At the DD-RSH-CAM level, a Cu dopant on an In site (Cu_In) in InAl3P4 in P-43m (an ordered alloy) shows a minimum Cu–P interatomic distance in charge state 0 of 2.35 Å, an off-centre displacement of the Cu atom at charge 0 of 0.16 Å, a minimum Cu–P interatomic distance in charge state -1 of 2.39 Å, an off-centre displacement of the Cu atom at charge -1 of 0.01 Å, a minimum Cu–P interatomic distance in charge state -2 of 2.36 Å and an off-centre displacement of the Cu atom at charge -2 of 0.00 Å.